First-principles data

PBEsol predicts that Ag3Rh (space group P-6m2) (on the lattice of Ru3Rh) (remark: doubtful) has a spin polarization P close to the Fermi level of -18.99 % and a highest spin moment of any atom of 0.195 Bohr magnetons.